Calculated properties

IrGa2 [C2/m] by PET-OMAD-S (machine-learned potential) -> formation energy -0.4 eV per atom
Na₂ZnFeF₆ [C2/m, No. 12], 1 + 1 superlattice by r²SCAN (remark: doubtful: it includes the strain energy of another functional's geometry) -> formation energy -2.7 eV per atom
CaRhGeN [P4/nmm, No. 129] by r²SCAN -> formation energy -0.8 eV per atom
NiSnSb₂ [P3m1, No. 156] by WC (remark: doubtful: it includes the strain energy of another functional's geometry) -> formation energy 0.1 eV per atom
SrPt₂Ge [R3̄m, No. 166] by r²SCAN -> formation energy -0.8 eV per atom
Ba₂TaNbO₆ [Pmma, No. 51], 2 + 2 superlattice by BEEF-vdW -> formation energy -2.9 eV per atom
LiIr2Sn2 [Pmmn] by PBEsol -> formation energy -0.3 eV per atom
SnAt2, sheet by PET-MAD-S 1.6 (machine-learned potential) (remark: doubtful: it includes the strain energy of another functional's geometry) -> formation energy -0.5 eV per atom
CaMgLa2Ga8 [P-4m2], 2 + 2 superlattice by r²SCAN -> formation energy -0.4 eV per atom
BaSrOTe [Pma2, No. 28], 2 + 2 superlattice by HSE06 -> formation energy -2.4 eV per atom
Y₁₀BC [P2/m, No. 10], 1 + 1 superlattice by r²SCAN -> formation energy -0.1 eV per atom
Sc₂AsSb [R3̄m, No. 166] by vdW-DF3-opt2 (remark: doubtful: it includes the strain energy of another functional's geometry) -> formation energy -1.2 eV per atom